According to PBEsol, GaAgCa2 (Fm-3m, No. 225) has a bulk elastic modulus of 43 GPa. At the PBEsol level, BiTi4Hf4AsSb2 (Amm2, No. 38) shows a bulk elastic modulus of 131 GPa. At the PET-MAD-S 1.6 (machine-learned potential) level, AuCuIn4 (P4/mmm) shows a bulk elastic modulus of 63 GPa. At the PET-OMAD-S (machine-learned potential) level, SnAgIrHf (I-4m2, No. 119) (remark: doubtful: it relaxed to a cell whose proportions differ from the given one's by over 8%) shows a bulk elastic modulus of 164 GPa.